DFT results

[HSE06 on r2SCAN+rVV10 geometries] a parallel bilayer of WS2 in AbA BcB stacking, sites lettered from the bottom, anions in capitals, in an applied vertical field D/ε0, positive upward, atoms held fixed, steps are vacuum above minus below, without the applied field's own drop (remark: not checked against measurements): Δφ (D/ε0 = -2 V/nm) = -2062.7 mV, Δφ (D/ε0 = 0 V/nm) = -47.6 mV, Δφ (D/ε0 = 2 V/nm) = 1967.1 mV
[r2SCAN+rVV10] AbA-BcB-AbA-BcB-stacked 4-layer MoSe₂, sites lettered from the bottom, anions in capitals, in an applied vertical field D/ε0, positive upward, atoms held fixed, steps are vacuum above minus below, without the applied field's own drop (remark: not checked against measurements): Δφ (D/ε0 = -2 V/nm) = -4518.1 mV, Δφ (D/ε0 = -1 V/nm) = -2282.8 mV, Δφ (D/ε0 = -0.4 V/nm) = -942.2 mV, Δφ (D/ε0 = 0 V/nm) = -48.3 mV, Δφ (D/ε0 = 0.4 V/nm) = 845.5 mV, Δφ (D/ε0 = 1 V/nm) = 2186.1 mV
[rev-vdW-DF2] a 3-layer stack of BN in Ab Bc Ca stacking, sites lettered from the bottom, anions in capitals, in an applied vertical field D/ε0, positive upward, atoms held fixed, steps are vacuum above minus below, without the applied field's own drop (remark: not checked against measurements): Δφ (D/ε0 = -2 V/nm) = -981.3 mV, Δφ (D/ε0 = -1 V/nm) = -353.7 mV, Δφ (D/ε0 = -0.4 V/nm) = 22.8 mV, Δφ (D/ε0 = 0 V/nm) = 274.0 mV, Δφ (D/ε0 = 0.4 V/nm) = 525.3 mV, Δφ (D/ε0 = 1 V/nm) = 902.4 mV
[HSE06 on r2SCAN+rVV10 geometries] 3-layer stack of InSe in AbbA BccB AbbA stacking, sites lettered from the bottom, anions in capitals, in an applied vertical field D/ε0, positive upward, atoms held fixed, steps are vacuum above minus below, without the applied field's own drop (remark: not checked against measurements): Δφ (D/ε0 = -2 V/nm) = -4290.1 mV, Δφ (D/ε0 = 0 V/nm) = 0.0 mV, Δφ (D/ε0 = 2 V/nm) = 4290.3 mV
[HSE06 on r2SCAN+rVV10 geometries] WSe₂ (3 layers, stacked AbA BcB CaC), sites lettered from the bottom, anions in capitals, in an applied vertical field D/ε0, positive upward, atoms held fixed, steps are vacuum above minus below, without the applied field's own drop (remark: not checked against measurements): Δφ (D/ε0 = -2 V/nm) = -3390.0 mV, Δφ (D/ε0 = 0 V/nm) = -88.9 mV, Δφ (D/ε0 = 2 V/nm) = 3211.9 mV